* MoSeTe/zirconium disulfide heterobilayer: r2SCAN+rVV10 with HSE06 band edges (remark: unreliable, as it has next to no gap; this method failed a lab check: barrier for holes) band offset VBM(ZrS₂) − VBM(MoSeTe) -1.605 eV
* lanthanum nitride (100)/barium antimonate (101̄2) interface: r2SCAN+rVV10 with HSE06 band edges band offset VBM(LaN) − VBM(BaSb₂O₆) 3.46 eV, band offset CBM(LaN) − CBM(BaSb₂O₆) -0.76 eV
* copper dialuminide (101)/CuBSe₂ (110): r2SCAN+rVV10 with HSE06 band edges (remark: this method failed a lab check: a barrier's change between two metals on one substrate) n-type SBH 1.34 eV, p-type SBH 1.01 eV
* beryllium (0001)/potassium bromide (001): r2SCAN+rVV10 (remark: this method failed a lab check: a work of adhesion's change between two substrates) interface separation energy 0.25 J/m², effective work of adhesion min(W_sep, 2γ_metal) 0.25 J/m², contact angle 151 deg